crystal & symmetry & method & principal component of the electric field gradient at the zirconium site [×10²¹ V/m²] & EFG asymmetry parameter η at the Zr site & Zr quadrupolar coupling magnitude [MHz] & highest pure quadrupole resonance frequency of zirconium [MHz] & principal component of the electric field gradient at the ruthenium site [×10²¹ V/m²] & EFG asymmetry parameter η at the Ru site \\
\hline
ZrRuSi & P$\bar{6}$2m, No. 189 & r2SCAN meta-GGA & -2.17 & 0.11 & 9.24 & 2.77 & 3.76 & 0.20 \\